DFT results

formula, symmetry, case, method, result
PdAuAg6, P4/mmm, -, DFT (PBEsol), density of states within about 0.2 eV of the Fermi energy 0.232 states/eV per atom
Sn2NiSr2O7, "P-421m, no. 113", -, PBE+U, lattice parameter a 8.367 Å; unit cell dimension c 5.759 Å
BiVLi2O6, "R3, no. 146", -, HSE06 hybrid DFT, theoretical band-gap energy 2.44 eV
ordered W0.5Mo0.5Si2, "P2, no. 3", "+4.5% uniaxial strain along [100], other dimensions held", DFT (PBEsol), energy relative to the unstrained structure 32.78 meV per atom; applied uniaxial stress (σ > 0 for tension) 16.58 GPa